Computed values

Formula; Functional; Desorption temperature [K]
palladium (111) facet at a temperature of 150 °C and a strain of +1%; RPBE adsorption energies and vibrations in a desorption rate by detailed balance; 506
Re(0001)-supported Au₃Pd at a temperature of 100 °C; RPBE adsorption energies and vibrations in a desorption rate by detailed balance; 210
−0.7% strained Pt₃Sn/Pt(111) surface at 100 °C; RPBE adsorption energies and vibrations in a desorption rate by detailed balance; 287